Simulation summary

Na2Bi2S3Te in No. 8, -0.8% uniaxial strain along [100] / PBE / hole effective mass mh* harmonically averaged over directions 0.732 m0 / energy relative to the unstrained structure 0.263 meV per atom / tension-positive uniaxial stress -0.309 GPa